Computed values

BiHF$_{6}$ in P-1, triclinic
functional: r2SCAN+rVV10
density: 5.31 g/cm³
energy above competing phases: 18 meV/atom
cohesive energy: 3.16 eV/atom

ZrCl4 in Cmmm
functional: HSE
calculated band gap: 3.27 eV